First-principles data

GFN1-xTB (tight binding) predicts that Ge3C [P3m1, #156] has a Voigt–Reuss–Hill shear modulus of 36.62 GPa, an aggregate Young's modulus Y (VRH) of 97.28 GPa, a single-crystal elastic constant C11 of 136.3 GPa, a single-crystal elastic constant C12 of 76.15 GPa, a single-crystal elastic constant C13 of 58.57 GPa and a single-crystal elastic constant C33 of 196.0 GPa.
DFT (LDA) gives PtGeO2 [P4mm] a calculated lowest direct band-gap energy E_dir of 0.867 eV.
PET-OMat-S (machine-learned potential) predicts that MoCrC2 [P63/mmc] (-2% biaxial strain in the (0001) plane) has a volume of 9.1 A^3/atom.
DFT-r2SCAN predicts that a 2D sheet of CdCl2 has an EA of 3.70 eV.
PBEsol+D3(BJ) gives Na2CuP [Cmcm] (+2.4% uniaxial strain along [100], other dimensions held) a calculated band gap Eg of 0.61 eV.
DFT-PBE predicts that ordered Sn0.25Si0.75 [R-3m, #166] has a volume of 24.0 A^3/atom.
DFT-r2SCAN predicts that BaLiAgGeSe4 [I-4, #82] (+3% uniaxial strain along [001]) has a volume of 26.7 A^3/atom.
optB88-vdW gives ordered SnS0.5Te0.25Se0.25 [Pm, #6] (+1.2% biaxial strain in the (001) plane) a calculated lowest direct band-gap energy E_dir of 0.775 eV.
Experimentally, unstrained AlN (2H, P63mc) has a band gap of 6.2 eV (direct). DFT-PBE gives wurtzite AlN [P63mc, #186] (+1.5% uniaxial strain along [11-20], other dimensions held) a calculated lowest direct band-gap energy E_dir of 3.827 eV.
PET-MAD-S 1.6 (machine-learned potential) predicts that Ba3Al2Pb2 [Immm, #71] has a frequency of the lowest Γ-point optical mode (negative values denote imaginary frequencies) of 37.08 1/cm.
As measured, unstrained SrS (NaCl type, Fm-3m) has a zone-centre TO phonon of 194 cm⁻¹. PET-MAD-S 1.6 (machine-learned potential) predicts that rock-salt SrS [Fm-3m, #225] (+1% uniaxial strain along [001]) (remark: without LO-TO splitting) has a highest optical phonon frequency at Γ of 191 1/cm.
HSE06@PBE predicts that ordered Sn0.75Ge0.25O [Cm, #8] (+1% uniaxial strain along [001]) has a calculated band gap Eg of 0.98 eV.
DFT-HSE06 gives Pb2SnTiO6 [R3m, #160] a calculated band gap Eg of 3.97 eV.
Experimentally, Ag2S (low-temperature monoclinic, P21/c) has a band gap of 1.0 eV (298 K). DFT-HSE06 gives Ag2S [Cmcm] (started as Cmcm) (remark: doubtful: the k-points may have missed a band edge, or a crossing of bands) a calculated band gap Eg of 2.28 eV.
DFT-PBE gives Y2HfGeO7 [Cm, #8] (at 2.5 GPa) (remark: doubtful) a directional harmonic mean hole mass ⟨1/mh*⟩⁻¹ of 3.922 mₑ.
DFT-PBEsol gives AlBP2 [P-4m2, #115] a frequency of the lowest Γ-point optical mode (negative values denote imaginary frequencies) of 178.6 1/cm.